DFT results

With r2SCAN, we obtain for Cu substituting for Ni (site 2 of 7) in PdNi7Ge4 [Pm] (1 in 14) a DOS within ~0.4 eV of EF of 0.429 states/eV per atom.